{"compound": "orthorhombic FeCsSiO4", "space_group": "#33", "method": "DFT-r2SCAN", "modulus of rigidity [GPa]": 20, "elastic modulus (E) [GPa]": 53}